MACE-MPA-0 (machine-learned potential) predicts that AlGa2N2P (P3m1) has a GH of 55.24 GPa, a polycrystalline Young's modulus (Hill) of 141.5 GPa, a C11 of 172.0 GPa, a C12 of 60.76 GPa, a C13 of 66.08 GPa and a C33 of 256.8 GPa.

SevenNet-l3i5 (machine-learned potential) gives WCrPt2 (Cmmm, orthorhombic) (remark: not the ground state) a GH of 108.7 GPa, a polycrystalline Young's modulus (Hill) of 289.1 GPa, a Poisson's ratio from the Hill-averaged bulk and shear moduli of 0.330, a polycrystalline longitudinal elastic wave velocity vl of 4.936 km/s, a polycrystalline transverse sound velocity of 2.485 km/s and a ΘD (elastic) of 338.2 K.

MACE-MPA-0 (machine-learned potential) gives VTa3B4 (Pmm2, orthorhombic) a GH of 208.1 GPa, a polycrystalline Young's modulus (Hill) of 512.9 GPa, a Poisson's ratio from the Hill-averaged bulk and shear moduli of 0.232, a polycrystalline longitudinal elastic wave velocity vl of 6.997 km/s, a polycrystalline transverse sound velocity of 4.132 km/s and a ΘD (elastic) of 615.7 K.

DFT-r2SCAN predicts that Ba2CdS3 (P-3m1) has a GH of 13.70 GPa, a polycrystalline Young's modulus (Hill) of 37.84 GPa, a C11 of 67.23 GPa, a C12 of 52.37 GPa and a C13 of 39.15 GPa.

MACE-MPA-0 (machine-learned potential) gives ScPt2Zn2 (P4/mmm, tetragonal) a GH of 30.55 GPa, a polycrystalline Young's modulus (Hill) of 83.94 GPa, a C11 of 134.7 GPa, a C12 of 78.87 GPa, a C13 of 113.1 GPa and a C33 of 165.1 GPa.

DFT-PBEsol predicts that TiPdSi (Pnma) has a GH of 95.25 GPa, a polycrystalline Young's modulus (Hill) of 243.3 GPa, a Poisson's ratio from the Hill-averaged bulk and shear moduli of 0.277, a polycrystalline longitudinal elastic wave velocity vl of 6.652 km/s, a polycrystalline transverse sound velocity of 3.692 km/s and a ΘD (elastic) of 502.7 K.

rVV10 gives C16H24F4CuN2 (C2) a GH of 6.14 GPa, a polycrystalline Young's modulus (Hill) of 16.33 GPa, a largest single-site spin moment (m_max) of 0.683 μB and a Poisson's ratio from the Hill-averaged bulk and shear moduli of 0.330.

MACE-MPA-0 (machine-learned potential) gives ordered Cs2PdTe1.5Se0.5 (Cmc21, orthorhombic) (Cm atomic arrangement with 50% mixed pairs) a GH of 6.03 GPa, a polycrystalline Young's modulus (Hill) of 16.40 GPa, an ω_max(Γ) of the simulation cell of 180.9 cm^-1, a total-energy difference E − E(ordered Pm) of 1.131 meV atom⁻¹, a Poisson's ratio from the Hill-averaged bulk and shear moduli of 0.361 and a polycrystalline longitudinal elastic wave velocity vl of 2.297 km/s.